Within r²SCAN, the lutetium tungsten nitride LuWN3 [P2_1/m] is found to have an energy of formation of -1.17 eV per atom.

Within r2SCAN+D3(BJ)-ATM, NaLuP2O6 [R3] is found to have an energy of formation of -2.47 eV per atom.

intermetallic YNi3Al2 [Cmmm] was studied in r2SCAN-L (remark: doubtful: it includes the strain energy of another functional's geometry), where its energy of formation equals -0.60 eV per atom.

Within HSE06, the potassium tin hydride K2SnH6 [P-3m1] is found to have an energy of formation of 0.00 eV per atom.

the aluminum tin oxide Al2SnO5 [Cmcm] was studied in LDA (remark: doubtful: it includes the strain energy of another functional's geometry), where its energy of formation equals -2.71 eV per atom.

Within HSE06, Li6AsO5I [F-43m] (remark: doubtful: it includes the strain energy of another functional's geometry) is found to have an energy of formation of -1.87 eV per atom.

Within MACE-MPA-0 (machine-learned potential), TaZnGaAl [I-4m2] is found to have an energy of formation of -0.16 eV per atom.

BaRh3B2 [P6/mmm] was studied in TM (remark: doubtful: it includes the strain energy of another functional's geometry), where its energy of formation equals -0.44 eV per atom.

the silver hafnium bromide Ag2HfBr6 [P-31m] was studied in rVV10, where its energy of formation equals -1.16 eV per atom.

AgZr2Sn [I4/mmm] was studied in MACE-MPA-0 (machine-learned potential), where its energy of formation equals -0.32 eV per atom.

Within r²SCAN, Ta2Ti2CN [Imm2] is found to have an energy of formation of -0.92 eV per atom.

LuNi4Sn [F-43m] was studied in HSE06, where its energy of formation equals -0.34 eV per atom.

the vanadium tungsten boride VW2B2 [P4/mbm] was studied in PET-OMAD-S (machine-learned potential), where its energy of formation equals -0.56 eV per atom.

Within r²SCAN, GeSi3C3Sn [R3m] is found to have an energy of formation of 0.35 eV per atom.

Within r²SCAN, intermetallic Zr3CuAu5Al3 [Imm2] is found to have an energy of formation of -0.55 eV per atom.

Within SCAN, the palladium tin germanide Pd5SnGe [P4/mmm] (remark: doubtful: it includes the strain energy of another functional's geometry) is found to have an energy of formation of -0.55 eV per atom.